First-principles data

[HSE12s] Y8BTe4S3 (R-3m): density of states within about 0.4 eV of the Fermi level = 0.280 states/eV per atom
[r²SCAN+rVV10] WPtAl (I-4m2): density of states within about 0.4 eV of the Fermi level = 0.443 states/eV per atom
[LDA] TaNb2WMo4 (P2/m): density of states within about 0.4 eV of the Fermi level = 0.545 states/eV per atom, energy of mixing from TaNb3Mo4 and TaW3Mo4 in the P2/m structure = -10.41 meV/atom
[LDA] Sc4As3Te (P63/mmc): density of states within about 0.4 eV of the Fermi level = 0.326 states/eV per atom